Calculated properties

chalcopyrite CdSiAs<sub>2</sub> (temperature: 300, mass of: Cd, mass: 24.3) was studied in Boltzmann equation in r2SCAN, with Cd's mass set to 24.3, where its coherence fraction κ<sub>C</sub>/(κ<sub>P</sub> + κ<sub>C</sub>) at room temperature from r2SCAN BTE calculations with one element's mass modified equals 0.66 %, its relative weight of four-phonon processes in the scattering of heat-conducting phonons at room temperature after changing the mass of one atomic species (r2SCAN Boltzmann transport) equals 14.8 %, its phonon mean free path at 50% cumulative lattice thermal conductivity at room temperature (BTE, r2SCAN, one element's mass changed) equals 199.8 nm, its BTE-calculated LTC along the a axis at room temperature using r2SCAN with one element assigned a different mass equals 17.44 W/(m K), its phonon thermal conductivity along the b axis at room temperature from r²SCAN Boltzmann transport calculations with the mass of one atomic species modified equals 17.44 W/(m K) and its lattice thermal conductivity along the c axis at room temperature (BTE, r2SCAN, one element's mass modified) equals 15.26 W/(m K).

Experiment gives HfSiO4 (I41/amd) a density of 6.97 g/cm³ (hafnon (zircon type)). zircon-type HfSiO<sub>4</sub> was studied in r²SCAN, where its calculated density equals 6.97 g cm⁻³, its decomposition energy ΔE<sub>d</sub> (compound minus competing phases) equals -41 meV/atom and its cohesive energy per atom equals 7.19 eV atom⁻¹.

Within r²SCAN, the (10-1) facet of Sc<sub>2</sub>TiN<sub>3</sub> [C2/m] is found to have a surface energy per unit area of 1.39 J/m^2.

Within r²SCAN, the (001) facet of Mo<sub>4</sub>N<sub>3</sub> [I4/mmm] (remark: perhaps lowered by a distortion) is found to have a surface energy per unit area of 1.21 J/m^2.

Within r²SCAN, Ti<sub>2</sub>V<sub>2</sub>C<sub>3</sub> [C2/c] is found to have a calculated electronic band gap of 0.00 eV.

TaAu<sub>3</sub> [P4/mmm] was studied in r²SCAN, where its volume per atom equals 17.4 Å^3/atom.

NH<sub>4</sub>Cu<sub>4</sub>(PO<sub>3</sub>F)<sub>4</sub>Cl [P4/nmm] was studied in r2SCAN+U+rVV10, where its formation energy equals -1.77 eV atom⁻¹.

Within r²SCAN, BaMgCoN<sub>2</sub> [C2/m] is found to have a volume per atom of 17.4 Å^3/atom.

CuIn3P2Te2 [P-4m2] was studied in HSE, where its calculated minimum direct band gap equals 0.81 eV.

TiMo(PO<sub>4</sub>)<sub>3</sub> [R3c] was studied in r²SCAN, where its volume per atom equals 13.6 Å^3/atom.

Within r2SCAN with the coupling to phonons, Sc<sub>4</sub>ZrN<sub>4</sub> [Cm] (spin-orbit: if heavy) is found to have a Sommerfeld constant from r2SCAN with any spin-orbit coupling correction included of 9.37 mJ/(mol K²).

Within Boltzmann equation in r2SCAN, with Mn's mass set to 24.3, galaxite (MnAl<sub>2</sub>O<sub>4</sub>) (temperature: 300, mass of: Mn, mass: 24.3) is found to have a mean relative phonon linewidth at room temperature (BTE, r2SCAN, one element's mass changed) of 1.10 %, a coherence fraction κ<sub>C</sub>/(κ<sub>P</sub> + κ<sub>C</sub>) at room temperature from r2SCAN BTE calculations with one element's mass modified of 4.00 %, a relative weight of four-phonon processes in the scattering of heat-conducting phonons at room temperature after changing the mass of one atomic species (r2SCAN Boltzmann transport) of 3.0 % and a phonon mean free path at 50% cumulative lattice thermal conductivity at room temperature (BTE, r2SCAN, one element's mass changed) of 48.6 nm.

Within r²SCAN, the (11-2) facet of Ni<sub>7</sub>PtSi<sub>8</sub> [P-1] (ISPIN = 1) is found to have a surface energy per unit area of 1.77 J/m^2.

Within an optimally tuned hybrid (PBE-based, with a spin-orbit correction), alpha-Y<sub>2</sub>TiO<sub>5</sub> is found to have a calculated difference between the minimum direct gap and the fundamental gap with the optimally tuned hybrid functional of 0.13 eV.

Within r²SCAN, Zn<sub>4</sub>O<sub>3</sub>S [R3m] is found to have a K<sub>0</sub> of 120 GPa.

Within r²SCAN, Hf<sub>8</sub>ON<sub>2</sub> [C2/m] is found to have an intermediate principal plasma energy normalized to the largest of 0.95, a planar-surface α<sub>s</sub> of 48 %, a luminous transmittance in daylight (10 nm film) of 29 %, a plasmonic quality factor −ε<sub>1</sub>/ε<sub>2</sub> at 633 nm of 0.00, a reflectivity at 633 nm of 47 % and a polarised reflectance contrast ΔR at 633 nm of 8 points.